Simulation summary

## Ac3 I1 S8 Si2 (C2/c), vacancy on the actinium sublattice (V_{Ac}), site 8f at 0.2 0.38 0.68
DD-RSH-CAM results
transition level ε(-/3-) measured from the VBM: 1.93 eV
transition level ε(-/3-) measured down from the CBM: 2.68 eV

## Se5 Th2 (Pbcn), iodine-for-selenium substitution (I_{Se}), site 4c at 0 0.75 0.25
hybrid DFT (HSE06) results
remark: further charges may be stable
transition level ε(+/0) measured from the VBM: 1.36 eV
transition level ε(+/0) measured down from the CBM: 0.00 eV

## N2 Si1 Sr1 (P21/c), vacancy on the nitrogen sublattice (V_{N}), site 4e at 0.29 0.09 0.92
r²SCAN with HSE06 band edges results
transition level ε(3+/2+) measured from the VBM: 0.23 eV
transition level ε(3+/2+) measured down from the CBM: 3.85 eV
transition level ε(2+/+) measured from the VBM: 0.55 eV
transition level ε(2+/+) measured down from the CBM: 3.53 eV
transition level ε(+/0) measured from the VBM: 3.09 eV
transition level ε(+/0) measured down from the CBM: 0.99 eV

## sodium lutetium sulfide (R-3m), hydrogen interstitial (H_{i})
r²SCAN with HSE06 band edges results
transition level ε(+/-) measured from the VBM: 2.07 eV
transition level ε(+/-) measured down from the CBM: 1.21 eV